Computed values

Within GGA-PBEsol, orthorhombic Zn₂ScNO₂ (#36) is found to have an incompressibility of 127 GPa.

monoclinic Ta₄ZrTi₃Si₄ (#12) was studied in PET-OMat-S (machine-learned potential), where its incompressibility equals 160 GPa.

Within GGA-PBEsol, cubic LiHfRhSi (#216) is found to have an incompressibility of 161 GPa.

Hf3SSeTe4 (P3m1) was studied in rVV10, where its incompressibility equals 31 GPa.

rhombohedral Rb₂Li₂SrP₂ (#166) was studied in MACE-MPA-0 (machine-learned potential), where its incompressibility equals 21 GPa.

Hf3Ir2Cu (P4/mmm) was studied in HSE, where its incompressibility equals 182 GPa.

Within MACE-MPA-0 (machine-learned potential), orthorhombic MgCu₅ (#65) is found to have an incompressibility of 107 GPa.

orthorhombic Ta₂MoVS₈ (#25) was studied in rVV10, where its incompressibility equals 53 GPa.

Within HSE, orthorhombic Sc₂Ru₃Ga (#65) is found to have an incompressibility of 174 GPa.

monoclinic Ge₂O₃ (#14) was studied in GGA-PBEsol, where its incompressibility equals 127 GPa.

Within GGA-PBEsol, trigonal Be₂CdZnS₄ (#156) is found to have an incompressibility of 78 GPa.

Within GGA-PBEsol, trigonal Nb₂Ta₄Mo₃ (#164) is found to have an incompressibility of 225 GPa.

Within MACE-MPA-0 (machine-learned potential), tetragonal ScCoAl₅ (#123) is found to have an incompressibility of 112 GPa.

Ca2WSeO8 (I-4) was studied in PET-OMAD-S (machine-learned potential), where its incompressibility equals 85 GPa.

Within SevenNet-0+D3(BJ) (machine-learned potential), trigonal ZrSb₂O₆F₂ (#164) is found to have an incompressibility of 48 GPa.

Within PET-OMat-S (machine-learned potential), monoclinic Sr₂MnZnO₂Se₂ (#8) is found to have an incompressibility of 55 GPa.